Computed values

LaC<sub>2</sub> (lanthanum dicarbide), (110)-cut slab, ≈14 Å thick, La → Ce substitution at the outermost La sites | PBE | vacuum work function 2.59 eV
CSi7 (space group P3m1), (11-20) surface, 3.6 Å film | WC | specific surface energy 0.86 J m⁻²
hexagonal ZrGe (zirconium monogermanide) (space group P6<sub>3</sub>/mmc) | LDA | E<sub>f</sub> -0.62 eV/atom
baddeleyite (zirconium oxide), S-for-O substitution (4-fold site), on 1 of 16 sublattice sites | PBEsol (remark: doubtful: it includes the strain energy of another functional's geometry) | energy of substitution 4.59 eV
cubic ordered Hf<sub>0.75</sub>Ti<sub>0.25</sub>O<sub>2</sub> (space group P-43m) | PBE | crystal density 9.067 g/cm³ | average nearest-neighbor distance 2.004 Å | unit-cell edge length a 5.069 Å | mean interatomic distance between hafnium and its 8 nearest neighbouring atoms 2.211 Å
cubic tin monophosphide, Ge-for-P substitution, on 1 of 16 sublattice sites | PBE (remark: doubtful: it includes the strain energy of another functional's geometry) | energy of substitution 0.46 eV
monoclinic ordered Si<sub>1.5</sub>Ge<sub>1.5</sub>N<sub>4</sub> (space group Pm) | LDA | calculated VBM–CBM gap 3.52 eV
tetragonal Ba<sub>2</sub>ZrS<sub>4</sub>(1 0 0) surface (space group I4/mmm), 4.9 Å thick film | PBEsol | specific surface energy 0.40 J m⁻²
tetragonal ordered Mg<sub>0.8</sub>Zn<sub>0.2</sub>O(1 1 0) surface (space group I4/mmm), 8.5 Å thick film | revPBE+D3(BJ) (remark: doubtful: it includes the strain energy of another functional's geometry) | specific surface energy 1.64 J m⁻²
rhombohedral MgCdSTe (space group R3m), Ga-for-Cd substitution, on 1 of 7 sublattice sites | PBEsol | unit-cell edge length a 4.318 Å | cell length c 21.03 Å | avg. dopant–NN distance (4 neighbors) 2.515 Å | change in average atomic volume -0.163 %
hexagonal Mo<sub>3</sub>InSe<sub>3</sub> (space group P6<sub>3</sub>/m), Bi-for-In substitution, on 1 of 4 sublattice sites | PBEsol (remark: doubtful: it includes the strain energy of another functional's geometry) | energy of substitution 1.82 eV
CdZn2S2Te (space group P3m1), Sb substituting for S (site 1 of 4), 1 in 12 | PBE+D4 (remark: doubtful: it includes the strain energy of another functional's geometry) | energy of substitution 2.26 eV
GeTiO<sub>3</sub>, free-standing 2D crystal | PBEsol | electron affinity 3.98 eV
rhombohedral InSbSeTe<sub>2</sub> (space group R3m), free-standing 2D crystal, 1L nanosheet | PBE+D3(BJ) | E<sub>f</sub> -0.17 eV/atom
monoclinic ordered Ge<sub>0.5</sub>Si<sub>0.5</sub>O<sub>2</sub>(0 1 0) surface (space group P2<sub>1</sub>/c), 8.7 Å thick film | PBE0@PBE | valence band maximum below the vacuum level 10.28 eV
vanadium aluminum carbide MAX phase (space group P6<sub>3</sub>/mmc), Cl-for-C substitution, x_Cl = 25% | PW91 | electronic DOS in a window of about ±0.4 eV centered on the Fermi energy 0.674 states/eV per atom
InAs (space group Cmc21), Te substituting for As, under +1.2% of biaxial strain in the (11-20) plane, 6.25% Te | LDA | unit-cell edge length a 4.257 Å | unit-cell parameter b 7.464 Å | cell length c 7.085 Å | avg. dopant–NN distance (4 neighbors) 2.871 Å | change in average atomic volume 1.516 %
InAlPAs (space group R3m), (11-20) surface, 16.3 Å film | r²SCAN+rVV10 | electron affinity 4.08 eV
monoclinic Mg<sub>2</sub>GeSiN<sub>4</sub> (space group Pc), neutral Ge on the Mg site (site 2 of 2), supercell size: 32 atoms, reference: pure elements | MACE-MPA-0 (machine-learned potential) | energy of formation 3.49 eV
hexagonal cadmium telluride(10-10) surface, 11.9 Å thick film | r²SCAN+D4 (remark: doubtful: it includes the strain energy of another functional's geometry) | specific surface energy 0.31 J m⁻²
TaNbW2S8, sheet | PBEsol (remark: doubtful: it includes the strain energy of another functional's geometry) | alloy formation energy referenced to the corresponding NbWS<sub>4</sub> and TaWS<sub>4</sub> sheets -0.403 meV atom⁻¹
trigonal ordered GaSe<sub>0.75</sub>S<sub>0.25</sub> (space group P3m1), neutral H interstitial, 32 atoms per supercell | r²SCAN+D3(BJ) (remark: doubtful) | calculated widest band gap in the vicinity of the Fermi level 0.758 eV
hexagonal Mn<sub>3</sub>Ir (space group P6<sub>3</sub>/mmc) | PBEsol | mean atomic volume 11.3 Å³ per atom
rhombohedral LiOsO<sub>3</sub> (lithium osmate) (space group R-3c) | PBE | electronic DOS in a window of about ±0.4 eV centered on the Fermi energy 0.567 states/eV per atom